Simulation summary

BaCoMnO4 (P63) / a learned potential, which relaxed it where DFT didn't / volume after relaxation with a machine-learning potential only: 15.62 Å³ per atom / MLFF formation energy at the MLFF-optimized geometry: -1.959 eV per atom / energy above the convex hull after relaxation with a machine-learned potential alone: 228 meV per atom
Ba2CrRuO6 (P-3m1) / r2SCAN+U / calculated energy gap: 1.1 eV